Calculated properties

Formula & Symmetry & Case & Theory & Remark & Result & measured \\
\hline
ScBN2 & P-6m2, #187 & - & DFT-LDA & - & softest optical mode frequency at q = 0 (negative if unstable) -459.1 1/cm & - \\
Ta4CN & P312, #149 & - & PET-OMat-S (machine-learned potential) & - & softest optical mode frequency at q = 0 (negative if unstable) 79.25 1/cm & - \\
Cs2PbSnI6 & Pmc21, #26 & - & PET-OMAD-S+D3(BJ) (machine-learned potential) & - & softest optical mode frequency at q = 0 (negative if unstable) 19.53 1/cm & - \\
GeSnSbCl & Amm2 & - & PET-OMAD-S (machine-learned potential) & - & softest optical mode frequency at q = 0 (negative if unstable) 42.39 1/cm & - \\
RuNi2Ge & Fm-3m, #225 & - & SevenNet-l3i5 (machine-learned potential) & - & softest optical mode frequency at q = 0 (negative if unstable) 107.7 1/cm & - \\
Cs2NaCl3 & P-3m1, #164 & - & DFT (PBE) & doubtful & softest optical mode frequency at q = 0 (negative if unstable) 39.91 1/cm & - \\
molybdenum diselenide (MoSe2) & - & 2D form, biaxially strained in plane by -1% & CHGNet 0.3.0 (machine-learned potential) & - & softest optical mode frequency at q = 0 (negative if unstable) 123.3 1/cm & - \\
Ba3Ti2SnO9 & Cm, #8 & - & MACE-MPA-0 (machine-learned potential) & - & softest optical mode frequency at q = 0 (negative if unstable) 59.61 1/cm & - \\
Au2In & I4/mmm, #139 & with the lattice vectors of Au2Al & DFT (PBEsol) & - & softest optical mode frequency at q = 0 (negative if unstable) 128.7 1/cm & - \\
Cd2SSe & P3m1 & +0.5% uniaxial strain along [0001] & Stillinger-Weber (force field) & - & softest optical mode frequency at q = 0 (negative if unstable) 84.50 1/cm & - \\
MoTe2 & - & sheet, +1.6% uniaxial strain in its plane, at right angles to a shortest lattice vector & DFT-LDA & - & softest optical mode frequency at q = 0 (negative if unstable) 119.3 1/cm & - \\
cubic silver oxide & - & ε_biax = +1.6% in the (110) plane & MACE-MPA-0+D3(BJ) (machine-learned potential) & - & softest optical mode frequency at q = 0 (negative if unstable) 23.15 1/cm & - \\
Co4GeSi3 & R3, #146 & under 4.5 GPa pressure & PET-OMAD-S (machine-learned potential) & - & softest optical mode frequency at q = 0 (negative if unstable) 183.0 1/cm & - \\
1T-hafnium diselenide & P-3m1, #164 & ε_biax = +3% in the (0001) plane, all other strains zero & DFT-LDA & - & softest optical mode frequency at q = 0 (negative if unstable) 94.43 1/cm & - \\
HgBa2CuO4 & P4/mmm, #123 & ε_biax = +3% in the (001) plane & DFT-LDA & - & softest optical mode frequency at q = 0 (negative if unstable) 56.97 1/cm & - \\
In8N7As & R3 & - & GFN1-xTB (tight binding) & doubtful: it relaxed to a cell whose proportions differ from the given one's by over 8% & softest optical mode frequency at q = 0 (negative if unstable) 58.37 1/cm & - \\
B2PN & - & sheet, +1.5% biaxial strain in its plane & r2SCAN meta-GGA & - & softest optical mode frequency at q = 0 (negative if unstable) 137.6 1/cm & - \\
Mg3ZnSi2O8 & Pmc21, #26 & - & rigid-ion Morse (force field) & - & softest optical mode frequency at q = 0 (negative if unstable) 48.20 1/cm & - \\
Zn2SeTe & P3m1 & +0.75% biaxial strain in the (11-20) plane & DFT-LDA & - & softest optical mode frequency at q = 0 (negative if unstable) 44.58 1/cm & - \\
HfTi2NiSi4 & Pm, #6 & - & PET-OMat-S (machine-learned potential) & - & softest optical mode frequency at q = 0 (negative if unstable) 101.9 1/cm & - \\
rock-salt ZrN & Fm-3m & -1.6% uniaxial strain along [001] & DFT (PBE) & - & softest optical mode frequency at q = 0 (negative if unstable) 470.8 1/cm & - \\
Zn2SSe & P3m1, #156 & -0.75% strain applied along the [11-20] axis & Stillinger-Weber (force field) & - & softest optical mode frequency at q = 0 (negative if unstable) 97.88 1/cm & - \\
RbSr2AsI2 & P-6m2 & - & DFT (PBE) & - & softest optical mode frequency at q = 0 (negative if unstable) 37.46 1/cm & - \\
Hf2ZrNbO8 & Pmm2 & - & MACE-MPA-0 (machine-learned potential) & - & softest optical mode frequency at q = 0 (negative if unstable) -57.18 1/cm & - \\
thallium lead iodide (TlPbI3) & Pm-3m, #221 & under 4 GPa pressure & rVV10 & - & softest optical mode frequency at q = 0 (negative if unstable) -46.51 1/cm & - \\
Ca2CuO2Br2 & - & 2D form, biaxially strained in plane by +2.4% & DFT-LDA & - & softest optical mode frequency at q = 0 (negative if unstable) 57.00 1/cm & - \\
Li2TaAsO6 & R3, #146 & - & MACE-MPA-0 (machine-learned potential) & - & softest optical mode frequency at q = 0 (negative if unstable) 173.1 1/cm & - \\
La2YAlO6 & P4/mmm, #123 & - & PET-OMat-S (machine-learned potential) & - & softest optical mode frequency at q = 0 (negative if unstable) -264.8 1/cm & - \\
TiCoAl2 & Fm-3m & - & DFT (PBE) & - & softest optical mode frequency at q = 0 (negative if unstable) 138.0 1/cm & - \\
Ba3HfSn2O9 & P-3m1, #164 & - & SevenNet-l3i5 (machine-learned potential) & - & softest optical mode frequency at q = 0 (negative if unstable) 92.57 1/cm & - \\
WZ aluminum arsenide & - & - & DFT (PBEsol) & - & softest optical mode frequency at q = 0 (negative if unstable) 67.02 1/cm; ε_∞ (isotropic average) 9.583 & AlAs (zincblende, F-43m): electronic permittivity = 8.16 \\
RbPbI2Br & P4/mmm, #123 & - & DFT (PBEsol) & - & softest optical mode frequency at q = 0 (negative if unstable) -32.01 1/cm & - \\